| Compound | Space group | Case | Method | Remark | Result |
|---|---|---|---|---|---|
| the reaction cyclo[C(CH(CH3)2)CH2CH2CH(CH3)CHCH]* → cyclo[C(CH(CH3)2)CH2CH2C(CH3)CHCH]* + H* on Ru(10-11) | - | - | r²SCAN+rVV10//rev-vdW-DF2 | not checked against measurements | ΔE of reaction with adsorbates at infinite separation -0.63 eV |
| metathesis reaction ZrCl4 + Zn(C2H5)2 → Zr(C2H5)Cl3 + Zn(C2H5)Cl in the gas phase | - | - | PBE0-D3(BJ)//ωB97X-D3(BJ) | not checked against measurements; the saddle lies below the separated products | enthalpy barrier at 298 K with respect to the free reactants on the singlet potential energy surface -20.4 kJ mol⁻¹ |
| gold (Au) | Fm-3m | Ta solute atom at an Au lattice site, coherent TB on (111), | RPBE on r²SCAN geometries | not checked against measurements | segregation energy at the site closest to the fault plane (negative = bound) 0.064 eV; E_seg at the most stable site near the fault, negative for binding 0.013 eV |
| o-hafnium dioxide | Pca21 | point defect v_Hf, N↑ − N↓ equivalent to 0 μB at q = 0 and 1 μB at q = -1 | HSE06 | the same atoms are lower as another defect; a lower electronic state was found; such energies were too low in their lab check | vertical emission energy for radiative capture of an electron by the defect in charge state 0 0.31 eV; vertical absorption energy for exciting a valence band electron to the defect at charge 0 5.77 eV |
| vapor-phase oxidative addition (OA) step IrCl(CO)3 + Si2H6 → Ir(SiH3)2Cl(CO)3 | - | - | transition-state theory with Eckart tunneling on PBE0-D3(BJ)//ωB97X-D3(BJ) | the same calculation in ωB97M-V missed its lab check on rates; may be far slower at low pressure | log10(k∞/cm³ molecule⁻¹ s⁻¹) at 100 °C -19.9; log10(k∞/cm³ molecule⁻¹ s⁻¹) at 200 °C -18.8; log10(k∞/cm³ molecule⁻¹ s⁻¹) at 300 °C -18.1; log10(k∞/cm³ molecule⁻¹ s⁻¹) at 400 °C -17.5 |
| the gas-phase reaction SiH3F → SiH2 + HF | - | - | ωB97M(2)//PBE0-D3(BJ) | not checked against measurements | enthalpy of activation at 298 K (one step) 367.8 kJ mol⁻¹ |
| reaction Mo(CH2CHCH2)Cp(CO)* → MoCp(CO)* + CH2CHCH2* on Mo(111) | - | - | r²SCAN+rVV10//rev-vdW-DF2 | the same calculation in rev-vdW-DF2 missed its lab check; further bonds break past the saddle | activation barrier relative to the adsorbed reactant 0.49 eV |
| bare W(110) | - | C atom (bonded to H and 2 N) of intact adsorbed 1,2,4-triazole, coverage 0.88 per nm² | r²SCAN ΔSCF on r²SCAN+rVV10 geometries | its lab check passed, but had no case like this | C 1s binding energy (referenced to the Fermi level, calibrated to one measured line) 285.78 eV |
| O vacancy at the 180° domain boundary on the (010) plane in polar Pca2₁ ZrO2 | - | Pbca-type wall with reversed tetragonal displacements and in-register polar layers, defect of charge 0 at fractional coordinates (0.25, 0.75, 0.25) of the nonpolar parent, 3-fold oxygen site, wall area per defect 54 Å² | r²SCAN on r²SCAN+rVV10 geometries | not checked against measurements | defect binding energy at the domain wall, where positive values favor binding 0.015 eV; absolute difference in defect energy between the two domains 0.001 eV |
| the reaction CH3OH* → CH3O* + H* on Ir(111) precovered with 13.6 F per nm² | - | 1.03 nm² cell | rev-vdW-DF2 | this method missed its lab check on clean surfaces' barriers; any barrier to entering the layer is left out | transition-state level on the energy profile, with the gas-phase reactant as zero -0.26 eV |
| TiN/Mo(110) interface with a thin melt-quenched TiN layer on bcc Mo | - | layer coverage 45 nm⁻², mean over 2 configurations, surface supercell area 112 Å² | r²SCAN + Boltzmann transport | this method missed its lab check; a learned potential made the layer; so thin a layer can crystallize, which makes the result depend on the cell | diffusivity of surface scattering, 1 - p (0 if perfectly specular) 0.737; direction-averaged (ρ − ρ_bulk)·d per surface of a thick film 7.77 μΩ cm nm; (ρ_film − ρ0)·t/2 for a thick film with two identical surfaces, j ∥ [001] 8.96 μΩ cm nm; (ρ_film − ρ0)·t/2 for a thick film with two identical surfaces, j ∥ [1-10] 6.58 μΩ cm nm |
| N on O's site with added H near the interface of amorphous SiO2 on amorphous InGaZnO4 (model 2) | - | 1.8 Å into the amorphous SiO2 from interface 1 | HISS | one site in one model; the passivant doesn't stay bonded at the defect; the same calculation in HSE06 missed its lab check | thermodynamic transition level ε(+3/+2) relative to the valence band maximum of amorphous InGaZnO4 1.07 eV; thermodynamic transition level ε(+2/0) relative to the valence band maximum of amorphous InGaZnO4 1.25 eV |
| the gas-phase reaction Ga(NEtMe)3 + HF → GaF(NEtMe)2 + HNEtMe | - | - | PBE0-D3(BJ) | not checked against measurements; the reactants first form a complex; the barrier from the reactants' complex may be much higher | single-step enthalpy of the transition state relative to separated reactants at 298 K -51.2 kJ mol⁻¹; entropic term ΔS‡ of the one-step barrier at 298 K and 1 bar, measured from separated reactants -148 J/(mol K) |
| InAl7N8 | Cm | point defect Na_In, chemically ordered alloy, elemental reservoirs (Δμi = 0 for all species) | r²SCAN with HSE06 band edges + a polaron self-interaction correction | not checked against measurements | energy of defect formation with the Fermi level at the gap centre 2.95 eV; lowest-formation-energy charge state at midgap -1 e |
| gaseous CH3CH2CH2N(CH3)CH3 | - | - | PBE0-D3(BJ) | - | minimum C–H bond length 1.090 Å; d_max(C-H) 1.11 Å; C-C distance 1.52 Å; minimum C–N bond length 1.440 Å; d_max(C-N) 1.45 Å |
| PtH⁺ formation from gas-phase PtH2 (e⁻ + PtH2 → PtH⁺ + H + 2e⁻) | - | - | PBE0-D3(BJ)//ωB97X-D3(BJ) | not checked against measurements | thermodynamic threshold energy at 0 K 12.37 eV |
| gas-phase dissociation BeMe → Be + CH3 | - | - | PBE0-D3(BJ)//ωB97X-D3(BJ) | not checked against measurements | bond dissociation energy D_0 2.38 eV |
| HCl on the (111) surface of nickel | - | - | r²SCAN+rVV10//rev-vdW-DF2 | the same calculation in rev-vdW-DF2 missed its lab check | surface binding energy of the adsorbate, Eb (negative if bound) -0.32 eV |
| NH3 on Si-terminated NbSi2(10-12) | - | - | rev-vdW-DF2 | this method missed its lab check | surface binding energy of the adsorbate, Eb (negative if bound) -0.90 eV |
| quartz (silicon dioxide) | P3221 | (C_O–B_Si) defect complex, charge -1, spin 1, about C1 symmetry, nucleus: O with 1 B at 1.47 Å and 1 Si at 1.58 Å, 2.48 Å from the atom with the most spin | HSE06 | - | ¹⁷O A_iso -14.2 MHz; electron–nuclear dipolar coupling constant T for ¹⁷O (A∥ = A_iso + 2T) -3.60 MHz; ¹⁷O CQ -6.02 MHz; EFG asymmetry (Vxx − Vyy)/Vzz 0.23; site spin magnetisation (Voronoi-cell integration) 0.048 electrons; s-projected spin magnetization within the atom's PAW sphere 0.004 electrons |
| Mo(NH2)I2/β-Mo2N(001) (mixed Mo/N termination) | - | - | rev-vdW-DF2 | the program warned about an electronic state | N–H bond length in the adsorbate 1.02 Å |
| gas-phase reaction P(OtBu)3 → P(OH)(OtBu)2 + Me2C=CH2 | - | - | CCSD(T)//PBE0-D3(BJ) | not checked against measurements | enthalpy of reaction at 298 K 57.3 kJ mol⁻¹ |
| SiCl2 on an initially clean (110) surface of RuAl | - | coverage 1.00 per nm², reacted: split into SiCl (on Al and Ru) and Cl (on Al and Ru), 1 Si-Cl bond opened | rev-vdW-DF2 | the same calculation in r2SCAN+rVV10 missed its lab check; other products may be lower | ΔE_ads, reactive, from the gas phase (exothermic < 0) -3.87 eV |
| fifth transition state in the aqueous cleavage of the Si-N bond of Si(NH2)2F-NHSiH3 (a cluster model of silicon nitride) by water (helped by HF) | - | 3 further explicit waters, etchant at 1 mol/L, associative path; at this point: 2 H transfers | B3LYP-D4/C-PCM | - | distance between the central Si and the leaving N 1.781 Å; imag. freq. (abs. value) 605 cm^-1 |
| wurtzite GaN with Mg on 16.7% of the cation sites and Si on 16.7% of the cation sites | - | stress-free, one quasi-random Ga32Mg8Si8N48 cell, single domain | LDA | not checked against measurements | second-order elastic constant C11 343 GPa; second-order elastic constant C12 133 GPa; second-order elastic constant C13 102 GPa; second-order elastic constant C33 362 GPa; second-order elastic constant C44 92 GPa |
| wurtzite AlN co-doped with Mg (25% of cation sites) and Ta (12.5% of cation sites) | - | fully relaxed, single Al30Mg12Ta6N48 SQS | PBEsol | - | vL along c at constant D 7.63 km/s |
| wurtzite-phase AlN(0001) capacitor with SrO-terminated SrVO3(001) top and bottom electrodes shorted together | - | 8 cation planes thick, cubic perovskite SrVO3 strained to fit the film, single domain | r²SCAN+rVV10 | not checked against measurements; an electrode reconstructed; an interface reacted; a band edge is near the Fermi level in r2SCAN+rVV10, so carriers may spill into the film | zero-field out-of-plane polarisation of the structure at the film centre, referenced to the layered hexagonal structure 119.3 μC cm⁻² |
| amorphous indium gallium zinc oxide with an atomic ratio of In:Ga:Zn = 3:1:2 | - | In atom (neighbours O at 2.11, 2.14, 2.15, 2.22, 2.31 and 2.44 Å; nearest metal Ga at 3.03 Å; 2.78 Å from the defect) at interstitial H (charge +1; as a hydroxyl; nearest metals In at 2.6 Å, In at 2.7 Å, In at 2.8 Å, Ga at 2.8 Å and In at 2.9 Å) | LAK on r²SCAN geometries | such values missed their lab check, which had only other elements; a learned potential made the glass | C_Q(¹¹⁵In) -236 MHz; electric-field-gradient (EFG) asymmetry η 0.17 |
| gaseous Ta(NEt)Br3 | - | name: tribromo(ethylimido)tantalum | r²SCAN-D4//ωB97X-D3(BJ) | not checked against measurements | vertical IP 9.11 eV; adiabatic ionization energy 8.72 eV; vertical electron affinity EA_v 0.90 eV; adiabatic electron affinity Eea 1.24 eV; anion vertical detachment energy 1.68 eV |
| amorphous indium gallium zinc oxide with an atomic ratio of In:Ga:Zn = 2:1:2 | - | H atom (of a hydroxyl; nearest O at 0.973 and 2.07 Å; its O has Zn at 1.94 Å (which has 4 O), Zn at 2.03 Å (4 O), In at 2.43 Å (6 O)) at interstitial H (charge -1; as a hydroxyl; nearest metals Zn at 2.3 Å, In at 2.5 Å, Zn at 2.5 Å, In at 2.6 Å and Ga at 2.7 Å) | HSE06 on r²SCAN geometries | such values missed their lab check, which had only other elements; a learned potential made the glass; it may ionize in a larger cell; metals trap two of the electrons, and in HSE06 such forms are almost never as stable as charge +1; includes a lasting rearrangement of the glass | C_Q(²H) 0.268 MHz; electric-field-gradient (EFG) asymmetry η 0.01 |
| SiCl2I* dissociation to SiClI* + Cl* on the CoSi(100) surface exposing both Co and Si | - | - | harmonic transition-state theory on rev-vdW-DF2 | this method missed its lab check on barriers | log₁₀ of the forward rate constant kf (s⁻¹) at 200 °C 10.6; log₁₀ of the forward rate constant kf (s⁻¹) at 300 °C 11.0; log₁₀ of the forward rate constant kf (s⁻¹) at 400 °C 11.3; log10 of the reverse rate constant in s⁻¹ at 300 °C, per site at unit coverages 10.2 |
| non-crystalline InGaZnO4 | - | O atom (bonded to 2 In, 1 Ga and 1 Zn; 2.91 Å from the defect) at an O vacancy (charge 0; the missing O was bonded to 2 In and 1 Zn; nearest metals In at 1.7 Å, In at 2.0 Å, Zn at 2.6 Å, Ga at 3.4 Å and Ga at 3.7 Å) | HSE06 on r²SCAN geometries | such values missed their lab check; a learned potential made the glass | ¹⁷O quadrupolar coupling constant C_Q 3.09 MHz |